ordered AlIn0.5Ga0.5Se3 [R3, no. 146]; LDA; volume: 21.3 Å³ per atom